First-principles data

According to r2SCAN+rVV10, a T-phase (P42/nmc) Hf0.5Zr0.5O2 (100) film with 8 layers of metal ions and vacuum on both sides (Miller indices referred to a 3.6 × 3.6 × 5.2 Å cell, alternating Hf and Zr planes, 3 HF adsorbed per 37 Å² cell on each surface) (remark: not checked against measurements; it may have no barrier to the lower form; only metastable) has a surface stress along the cell's 5.18 Å edge (positive if tensile) of -1.84 N/m, a surface stress perpendicular to the cell's 5.18 Å edge (positive if tensile) of -2.22 N/m and a magnitude of the shear surface stress along the cell's 5.18 Å edge of 0.62 N/m.